Computed values

r2SCAN+rVV10 gives bis(ethylcyclopentadienyl)ruthenium adsorbed on a full inhibitor layer of butyl(dimethylamino)dimethylsilane (bound by SiMe2(nBu)(NMe2) → SiC8H20N* + ½ H2; 1.9 per nm²), less one molecule per cell, on bare Ru(0001) slab (in-plane cell area 1.57 nm²) (remark: not checked against measurements; the inhibitors move aside, over an unknown barrier) a ΔE_ads for the molecularly adsorbed state (negative = stable) of -0.89 eV.
rev-vdW-DF2//r2SCAN+rVV10 predicts that the reaction F* + Hf(MeCp)2Me(OMe) → Me* + Hf(MeCp)2F(OMe) (Hf(MeCp)2Me(OMe) = methoxo(methyl)bis(methylcyclopentadienyl)hafnium) on amorphous HfO2 bearing 6.7 fluorine atoms per square nanometer (in-plane cell area 1.19 nm²) (remark: not checked against measurements; one patch of a glass that a learned potential made; the slab has a lower form) has a reaction energy to the adsorbed products, relative to the separated reactants of -0.87 eV, a ΔE, separated reactants → separated products of 0.15 eV and an energy of desorption of the volatile product of 1.02 eV.
optB88-vdW//r2SCAN+rVV10 predicts that the reaction [C4H10O3Si]H* + HfCp(NMe2)3 → [C4H10O3Si]Hf(C5H5)(NMe2)2* + HNMe2 (HfCp(NMe2)3 = (cyclopentadienyl)tris(dimethylamido)hafnium) at a full inhibitor layer of butyltrihydroxysilane (bound by Si(nBu)(OH)3 → SiC4H11O3* + ½ H2; 5.4 per nm²), less one molecule per cell, on bare W(110) (1.48 nm² cell) (remark: not checked against measurements; an unconfirmed saddle; the reference layer relaxed to a lower form) has a saddle-point energy relative to the isolated reactants of 0.49 eV and a ΔE‡ (from the adsorbed state) of 1.47 eV.
transition-state theory on r2SCAN+rVV10 gives tetrakis(dimethylamido)hafnium adsorbed on a full inhibitor layer of octylphosphonic acid (bound by OctPO3H2 + OH* → PC8H18O3* + H2O; 4.1 per nm²), less one molecule per cell, on OH-terminated amorphous SiO2 (4.1 OH nm⁻²) (1.45 nm² supercell, gas pressure 10 Pa) (remark: not checked against measurements; one patch of a glass that a learned potential made; the reference layer relaxed to a lower form; the slab has a lower form; with estimated vibrations) a log10(equilibrium coverage) of the molecularly adsorbed species at 250 °C, as a fraction of sites and with reactions neglected of -7.9.
optB88-vdW//r2SCAN+rVV10 gives (ethylcyclopentadienyl)(pyrrolyl)ruthenium adsorbed on a full inhibitor layer of acetylacetone (enol) (bound by Hacac → C5H7O2* + ½ H2; 3.4 per nm²) on pristine TiN(100) (in-plane cell area 1.78 nm²) (remark: not checked against measurements; its electronic state is in doubt) a ΔE_ads for the molecularly adsorbed state (negative = stable) of -0.73 eV.
r2SCAN+rVV10 predicts that the reaction C11H19O2* + H2 → Hthd + H* at a full inhibitor layer of 2,2,6,6-tetramethyl-3,5-heptanedione (enol) (bound by Hthd + OH* → C11H19O2* + H2O; 1.8 per nm²) on OH-terminated amorphous Al2O3 (7.2 OH nm⁻²) (in-plane cell area 1.11 nm²) (remark: crowded by its periodic images; one patch of a glass that a learned potential made; the slab has a lower form) has a transition-state Bader charge of the reacting Al atom of 2.58 e.
transition-state theory on optB88-vdW//r2SCAN+rVV10 predicts that the reaction [C4H9S]* + AlCl3 → Cl* + [C4H9S]AlCl2* at a full inhibitor layer of butanethiol (bound by BuSH → C4H9S* + ½ H2; 5.9 per nm²), less one molecule per cell, on bare Mo(110) slab (1.54 nm² supercell, gas pressure 10 Pa) (remark: not checked against measurements; from a constrained structure, not a true saddle; other bonds change too; the rate leaves out the wait in a deeper state, so may be far too fast; the separated products may be too high; the top may be a constrained point on the way into the layer; with estimated vibrations) has a base-10 logarithm of the per-site net rate in s⁻¹ at 150 °C, assuming no competing reactions of 0.0, a base-10 logarithm of the per-site net rate in s⁻¹ at 250 °C, assuming no competing reactions of 0.0 and a base-10 logarithm of the per-site net rate in s⁻¹ at 350 °C, assuming no competing reactions of 0.0.
transition-state theory on rev-vdW-DF2//r2SCAN+rVV10 predicts that the reaction Cl* + Hf(NMe2)4 → NMe2* + HfCl(NMe2)3 (Hf(NMe2)4 = tetrakis(dimethylamido)hafnium) on β-Si3N4(0001) with 6.0 Cl and 6.0 NH per nm² (1.50 nm² cell, gas at 10 Pa) (remark: this method missed its lab check on sticking probabilities) has a base-10 logarithm of the per-site net rate in s⁻¹ at 150 °C, assuming no competing reactions of -26.1, a base-10 logarithm of the per-site net rate in s⁻¹ at 250 °C, assuming no competing reactions of -22.4, a base-10 logarithm of the per-site net rate in s⁻¹ at 350 °C, assuming no competing reactions of -19.9 and a base-10 logarithm of the per-site net rate in s⁻¹ at 450 °C, assuming no competing reactions of -18.0.
transition-state theory on optB88-vdW//r2SCAN+rVV10 gives the reaction [C4H9S]* + SiH2(NEt2)2 → NEt2* + [C4H9S]SiH2(NEt2) (SiH2(NEt2)2 = bis(diethylamino)silane) at a full inhibitor layer of butanethiol (bound by BuSH → C4H9S* + ½ H2; 6.1 per nm²), less one molecule per cell, on bare Cu(111) slab (1.48 nm² supercell, gas pressure 10 Pa) (remark: not checked against measurements; from a constrained structure, not a true saddle; with estimated vibrations) a log10(k/s⁻¹) from the adsorbed state at 250 °C of -25.8.
transition-state theory on optB88-vdW//r2SCAN+rVV10 gives the reaction O-H* + Hf(NMe2)4 → O-Hf(NMe2)3* + HNMe2 (Hf(NMe2)4 = tetrakis(dimethylamido)hafnium) at a full inhibitor layer of butylphosphonic acid (bound by BuPO3H2 → PC4H10O3* + H*; 2.8 per nm²), less one molecule per cell, on w-CoO(0001) with a bridging OH density of 5.7 × 10¹⁴ cm⁻² (Co native oxide model) (1.40 nm² supercell, gas pressure 10 Pa) (remark: not checked against measurements; a product has no bond to the surface, and might desorb; this method nearly closes the oxide's gap; with estimated vibrations) an E_a for desorption of the gaseous product (Arrhenius, 250 °C) of 0.59 eV and a log10 k in s⁻¹ for the product desorption step at 250 °C of 11.2.
transition-state theory on optB88-vdW//r2SCAN+rVV10 gives the reaction Ru(C6H6)(chd) → C12H13Ru* + H* (by C-H scission, on the surface's metal atoms; Ru(C6H6)(chd) = (benzene)(1,3-cyclohexadiene)ruthenium) on bare TaN(100) (cubic, distorted) (1.54 nm² supercell, gas pressure 10 Pa) (remark: r2SCAN+rVV10 missed its lab check on sticking probabilities; a higher saddle may lie on the way; a lower path may exist; a structure isn't fully relaxed; assumes that the H is carried off; crowded by its periodic images; its electronic state is in doubt; the adsorbed molecule has a nearly broken bond; the ideal slab's distortion is peculiar to this cell) a base-10 logarithm of the per-site net rate in s⁻¹ at 150 °C, assuming no competing reactions of -1.8, a base-10 logarithm of the per-site net rate in s⁻¹ at 250 °C, assuming no competing reactions of 1.4, a base-10 logarithm of the per-site net rate in s⁻¹ at 350 °C, assuming no competing reactions of 3.5 and a base-10 logarithm of the per-site net rate in s⁻¹ at 450 °C, assuming no competing reactions of 4.1.